{"formula": "MgO", "case": "neutral H at an interstitial site, Mg-rich environment, 54 atoms per supercell", "xc": "MACE-MPA-0 (machine-learned potential)", "defect formation enthalpy ΔH_f [eV]": 3.5}
{"formula": "cubic Ta3Ti", "sg": "#225", "case": "neutral H at an interstitial site, Ti-rich environment, 32 atoms per supercell", "xc": "PBE", "defect formation enthalpy ΔH_f [eV]": -0.5}
{"formula": "rhombohedral B2SbAs", "sg": "#160", "case": "neutral B vacancy defect (next to 1 As and 3 Sb), 32-site supercell, all Δμ = 0 relative to the elemental phases", "xc": "PBEsol", "defect formation enthalpy ΔH_f [eV]": 0.5}
{"formula": "cubic LaPt4In", "sg": "#216", "case": "neutral Pt vacancy defect, 24-site supercell, all Δμ = 0 relative to the elemental phases", "xc": "MACE-MPA-0 (machine-learned potential)", "defect formation enthalpy ΔH_f [eV]": 1.7}
{"formula": "hexagonal TaTiAl6", "sg": "#187", "case": "neutral Ta-on-Al antisite (site 1 of 2), 24-site supercell, all Δμ = 0 relative to the elemental phases", "xc": "PBEsol", "defect formation enthalpy ΔH_f [eV]": 0.1}
{"formula": "trigonal GaAl2PAs2", "sg": "#156", "case": "neutral Al-on-P antisite, 24-site supercell, all Δμ = 0 relative to the elemental phases", "xc": "PBEsol+D3(BJ)", "remark": "doubtful: it includes the strain energy of another functional's geometry", "defect formation enthalpy ΔH_f [eV]": 3.5}
{"formula": "orthorhombic IrCuAl2", "sg": "#47", "case": "neutral Ir vacancy defect, in-plane strain: -3% biaxial, plane: (100), cell size: 32 atoms, μ_i = μ_i(pure element)", "xc": "PET-OMAD-S (machine-learned potential)", "defect formation enthalpy ΔH_f [eV]": 1.3}
{"formula": "MgSiO3", "sg": "R3c", "case": "neutral Mg vacancy, 40-atom cell, from the pure elements", "xc": "PBEsol", "defect formation enthalpy ΔH_f [eV]": 8.3}